DFT results

We ran transition-state theory on optB88-vdW//r2SCAN+rVV10 (no better than guessing on published processes) on the initial uptake of trimethylaluminium after the inhibitor aniline (100 Pa; a layer with a one-molecule gap in each cell wherever it stays) on clean (110) surface of tungsten in comparison with amorphous SiO2 bearing 4.1 OH per square nanometer (precursor supplied at 10 Pa) (remark: r2SCAN+rVV10 missed its lab check on sticking probabilities; first steps on ideal surfaces, not a film's selectivity; one patch of a glass that a learned potential made; the slab has a lower form; this approach missed its lab check on selectivity; uptake on W(110) may be too high) and found that its log10 of the ratio of the uptake rate on W(110) to that on SiO2 at 150 °C is 0.0 and its log10 of the ratio of the uptake rate on W(110) to that on SiO2 at 250 °C is 0.0.
When an N atom (in C7H13N2Zr; bonded to 2 H and Zr; accepting an H bond from O) of the adsorbed product of the step O-Zr(C5H5)(NMe2)2* + NH3 → O-Zr(C5H5)(NH2)(NMe2)* + HNMe2 (earlier: ZrCp(NMe2)3 binds at O-H and loses NMe2 as HNMe2) on α-cristobalite SiO2(101) with 4.9 single silanols per nm² (coverage 0.61 per nm²) is calculated with r2SCAN ΔSCF on r2SCAN+rVV10 geometries (remark: not checked against measurements; the product may have lower forms), the N 1s XPS peak shift in binding energy, referenced to N with 3 bonded H neighbours in NH3 vapour is -2.16 eV, the initial-state contribution to the N 1s core-level shift relative to N bonded to 3 H in gas-phase NH3 is 0.23 eV and the screening contribution to the N 1s binding energy shift with respect to N bound to 3 H atoms in gaseous NH3 is -2.39 eV.
When Mn on Si's site in diamond cubic Si [Fd-3m] (net spin 3 μB at charge 0 and 4 μB at charge -1) is calculated with HSE06 + one-dimensional multiphonon theory (remark: may be a broken-symmetry spin state; from an extrapolated curve; other routes probably dominate; such values missed their lab check badly, and real capture can be far faster), the direct multiphonon-emission cross section for conduction-band electron capture at 300 K, q = 0 is 4.8e-21 cm², the direct multiphonon-emission cross section for conduction-band electron capture at 150 K, q = 0 is 4.1e-23 cm², the direct multiphonon-emission cross section for conduction-band electron capture at 450 K, q = 0 is 8.6e-20 cm², the electron trapping coefficient at 300 K via direct multiphonon emission, trap charge state 0 prior to capture is 1e-13 cm³/s, the apparent activation energy for thermally activated electron capture, from σ_n(T) near 300 K, capture at charge 0 is 0.19 eV and the σ_p (direct multiphonon, 300 K, q = -1) is 2.6e-21 cm².
We ran r2SCAN on Mo [Im-3m] (in shear on (001) along [100], other stresses relaxed) and found that its lowest vibrational frequency of a small supercell strained 24.5% in shear (rigid translations removed, imaginary shown as negative) is 2.38 THz.
When one N atom on free-standing monolayer h-BN with a single N vacancy (the relaxed defect's two sides differ, and one is called the upper) is calculated with r2SCAN+rVV10 (remark: r2SCAN+rVV10 missed the one such barrier measured; the atom falls into the opening, which then holds it; leaving the opening costs more; changing places with one of the sheet's atoms may be far easier), the barrier to pass through the sheet from where it lands (from above) is 0.00 eV and the barrier to pass through the sheet from where it lands (from below) is 0.00 eV.
When the reaction Ti(N(CH3)2)2(NH2)Cl2* → Ti(N(CH3)2)2Cl2* + NH2* on N/Ti-terminated TiN(100) is calculated with optB88-vdW//rev-vdW-DF2 (remark: the same calculation in rev-vdW-DF2 missed its lab check), the transition-state energy relative to the adsorbed reactant is 1.13 eV.
We ran r2SCAN ΔSCF on r2SCAN+rVV10 geometries on a C atom (bonded to H, 2 C and Ru; one of 5 alike) of intact adsorbed (2,4-dimethylpentadienyl)(ethylcyclopentadienyl)ruthenium on O(2×2)/Ru(0001) surface with hcp-site O at 1/4 ML coverage (surface coverage 0.99 nm⁻²) (remark: its lab check passed, but had no case like this) and found that its E_B(C 1s) (E_F = 0, calibrated to one experimental line) is 285.09 eV.
When the band of the N-H stretch of weakly hydrogen-bonded NH bonded to two Si (2 modes per cell) at the reacting site before the step N-H* + MoCl5 → N-MoCl4* + HCl on β-Si3N4(0001) with 6.0 NH2 and 6.0 NH per nm² (1.5 nm² cell) is calculated with rev-vdW-DF2 (remark: such values missed their lab check in r2SCAN+rVV10), the mean harmonic wavenumber weighted by IR intensity is 3260 cm-1.
We ran r2SCAN+rVV10 on initially clean AlN(10-10) after adsorption of 8.6 Cl atoms per nm² (0.93 nm² slab cell) (remark: a rebuilt layer, which a real surface needn't reach) and found that its E_VBM − E_vac for the upper half of the slab is -7.56 eV and its LUMO level of the upper half of the slab relative to vacuum is -5.76 eV.
When fcc Rh(111) with 8.0 nm⁻² of F, randomly deposited and then annealed (ensemble average over 2 supercells, each 100 Å² in surface area) is calculated with r2SCAN, the average Rh-F bonding distance, added atoms to substrate atoms is 2.13 angstrom.
When the reaction 1/2 Cl2(g) → Cl(surface) on initially clean Al(111) after adsorption of 7.3 Cl atoms per nm² (0.83 nm² slab cell) is calculated with r2SCAN+rVV10 (remark: this method missed its lab check; a rebuilt layer, which a real surface needn't reach), the mean reaction energy between zero coverage and this coverage is -2.35 eV and the mean differential reaction energy over the coverage step from 4.8 per nm² to this coverage is -2.51 eV.
When the reaction Al(CH3)2* + TiBr4* → Al(CH3)2Br* + TiBr3* on Al-terminated γ-TiAl(110) is calculated with rev-vdW-DF2 (remark: this method missed its lab check; a lower minimum lies just before the saddle), the E_a relative to separately adsorbed reactants is 0.04 eV.
When the bcc-Mo(110)/C40-TaSi2(0001) heterointerface (bottom layer named first, 11:4 surface-cell coincidence, residual strain ≤ 2.2%, close-packed rows at 11° to those of the preceding crystal) is calculated with LAK + Landauer transport (remark: the same calculation in r2SCAN missed its lab check on sharp joins of pure metals; an idealized interface), the area-normalized resistance is 2.49 fΩ m², the average probability that an electron coming from the lower Mo is reflected is 79.4 %, the mean R for electrons entering the interface from the upper TaSi2 is 33.4 % and the Landauer conductance per unit area is 0.2264 ×10¹⁵ S/m².
We ran r2SCAN on HSE06 geometries on Al on Hf's site next to a vacancy of O in HfZrO4 [Pc] (polar orthorhombic phase, Hf and Zr in alternate (001) planes, charge +2, spin 1/2, on the O site with 2 Hf and 2 Zr at a mean 2.19 Å, about C1 symmetry) and found that its N↑ − N↓ summed over all Al atoms is -0.01 electrons, its N↑ − N↓ summed over all Hf atoms is -0.01 electrons, its N↑ − N↓ summed over all O atoms is 1.03 electrons and its N↑ − N↓ summed over all Zr atoms is -0.01 electrons.
When gaseous Ti(tBu)Cl2 (name: (tert-butyl)dichlorotitanium) is calculated with ωB97M-V//ωB97X-D3(BJ) (remark: not checked against measurements), the adiabatic IP is 7.21 eV.
We ran HSE06-D3(BJ)//r2SCAN+rVV10 on the etch step *Ga + *OH + HBr(g) → *Ga-Br + H2O(g) (HBr turning OH into H2O, with its Br going to Ga) on a-InGaZnO4 surface, OH coverage 6.9 nm⁻² (1.16 nm² slab cell) (remark: not checked against measurements; no saddle was found; one patch of a glass that a learned potential made; the barrier from the intact adsorbed state is unknown; the surface is metastable, as it has a lower form) and found that its overall energy barrier, desorption included (largest energy rise from any state to any later state) is 0.67 eV.
We ran r2SCAN on a Si dangling bond (Si₂Ge back-bonds) near the interface of SiO2 with Si0.5Ge0.5(001) strained to the Si lattice (distance from interface 2 into the Si0.5Ge0.5: 0.8 Å) (remark: one site in one model; the same calculation in HSE06 failed its lab check on Si and SiC) and found that its ε(0/-1) − E_VBM, Si0.5Ge0.5 is 0.20 eV.
We ran r2SCAN on r2SCAN+rVV10 geometries on a freestanding (01-12)-oriented α-Al2O3 (corundum structure, R-3c) film 8 cation layers thick (H2O adsorbed on both surfaces at 1 per 24 Å² each, indexed to lattice parameters 4.8, 4.8 and 13.0 Å) (remark: not checked against measurements) and found that its excess energy over the bulk corundum-type α phase (space group R-3c) and isolated H2O at 0 K is 163.6 meV per cation.
We ran r2SCAN+rVV10 on a single Rh adatom on bare InP(110) (remark: this method missed its lab check on barriers; it lies within the top layers, so is no ordinary adatom) and found that its surface migration energy by the hopping mechanism, easiest direction is 0.475 eV and its hopping diffusion barrier along the second easiest direction is 1.505 eV.
We ran r2SCAN+rVV10 with PBEsol's Born charges and ε∞ on perovskite SrHfO3 with 1 Ca substituting for Hf and 1 O vacancy per 8 formula units (lowest-energy configuration found, zero stress, space group P1, pseudocubic axes a ≤ b ≤ c, single-domain response at 0 K and constant strain) (remark: this method missed its lab check) and found that its static relative permittivity ε_r (lowest principal value) is 23.9, its second-largest principal static dielectric constant is 27.7 and its largest principal static dielectric constant is 33.5.
We ran RPBE//rev-vdW-DF2 on the bond-breaking step that turns adsorbed CHNH into adsorbed HCN plus hydrogen adatom on Al/Co-terminated CoAl(110) (remark: not checked against measurements) and found that its surface reaction energy ΔE, each adsorbate in its own cell is -0.33 eV.
We ran PBEsol on wurtzite GaN with Si on 6.25% of the cation sites and compensating vacancies on 2.08% of the cation sites (stress-free, one quasi-random Ga44Si3N48 cell, uniform polarization reversal through the layered hexagonal structure) (remark: the same calculation in r2SCAN+rVV10 missed its lab check; real films switch at far lower fields) and found that its intrinsic coercive field from the maximum slope of the switching path, forward is 38.7 MV/cm and its backward-switching intrinsic E_c, from the steepest gradient of the energy–polarization path is 38.7 MV/cm.
When the surface reaction CH3C_ads → CH3_ads + C_ads at the Ni/Si-terminated (111) surface of NiSi is calculated with harmonic transition-state theory on RPBE//rev-vdW-DF2, the log10 of the forward rate coefficient in s⁻¹ at 200 °C is -9.8, the log10 of the forward rate coefficient in s⁻¹ at 300 °C is -5.8 and the log10 of the forward rate coefficient in s⁻¹ at 400 °C is -3.0.
We ran LAK with a full core hole on r2SCAN geometries on an O atom (neighbours Zn at 1.95 Å (which has 4 O), In at 2.04 Å (5 O), In at 2.10 Å (6 O)) in amorphous oxide with a metal composition of In:Ga:Zn = 1:1:4 (defect-free quenched configuration #2, spectral broadening 1 eV, measured ZnO peak used as the energy calibration standard) (remark: such values missed their lab check; a learned potential made the glass) and found that its O K-edge absorption onset at a cross section of 0.25 Mb is 531.11 eV, its absorption-weighted mean photon energy ⟨E⟩ at the O K edge from 528 to 548 eV is 538.64 eV, its 1st peak energy in O K-XANES (of 3 peaks) is 532.7 eV, its E_peak (O K-edge XAS, 2nd of 3 peaks) is 538.1 eV and its O K-edge XANES peak position (peak 3 of 3) is 541.5 eV.